DFT results

formula & symmetry & method & result \\
\hline
Ba5Sr2Au4 & C2/m & DFT (r2SCAN) & calculated band-gap energy 0.00 eV \\
H3TeSBr3 & P1 & r²SCAN+rVV10 & volume 23.2 Å^3/atom \\
C$_8$H$_{18}$Si$_2$ & P2$_1$/c & r²SCAN+rVV10 shifted to the HSE06 gap & refractive index at 589 nm in a direction 35° from the a axis 1.56; RI at 589 nm (along b) 1.60; n(589 nm) at 19° from c 1.68 \\
Cm(IO$_3$)$_3$ & P2$_1$/c & DFT (r2SCAN) & hole effective mass along the a axis 11 m_e; b-axis hole mass m$_h$,b 46 m_e; out-of-plane hole effective mass (⊥ ab) 49 m_e \\
orthorhombic perovskite GaGdO$_3$ & - & DFT (r2SCAN) & hole effective mass along the a axis 4.2 m_e; hole effective mass along c 5.0 m_e; b-axis hole mass m$_h$,b 5.8 m_e \\
BaCl$_6$PuTl & P$\bar{3}$1c & r²SCAN+rVV10 shifted to the HSE06 gap & photon energy at which the direct absorption coefficient reaches 1 μm⁻¹ 5.52 eV; calculated excess of the optical onset over the energy gap 1.93 eV; photon energy at which the direct absorption coefficient reaches 10 μm⁻¹ 6.07 eV; α at 589 nm (direct transitions only) 0.00 per μm; theoretical maximum power conversion efficiency of a 0.5 μm thick solar cell from direct absorption 0.1 % \\
Mo4ZnGaC2 & P-6m2 & DFT (r2SCAN) & R at λ = 450 nm 46 %; R at λ = 550 nm 46 %; R at λ = 633 nm 51 %; R at λ = 650 nm 52 % \\
C14H16O & P-1 & hybrid DFT (HSE06) & calculated lowest direct bandgap 4.36 eV; bandgap calculated with spin–orbit coupling (SOC) 4.36 eV \\